Calculated properties

We ran r2SCAN meta-GGA on CdClF (P2₁3, #198) (species: Cl2, start: crystal) and found that its weight fraction released as Cl₂ in the first step is 21.2 %.